DFT results

zincblende aluminum antimonide
functional: GGA-PBEsol
average κ_L at 300 K: 41.38 W/m·K
average lattice thermal conductivity of the isotopically pure crystal at 300 K: 42.30 W/m·K
experiment: thermal conductivity 0.56 W/(cm K)

ScTiRe4 (F-43m)
functional: optB88-vdW
ΔE_f: -0.25 eV/atom